## Ca2MgPt4Ge3 in P-4m2
r2SCAN results
cell volume per atom: 18.9 Å3/atom

## Ag2NiAu in P4/mmm, at 3 GPa
HISS+SOC results
cell volume per atom: 15.3 Å3/atom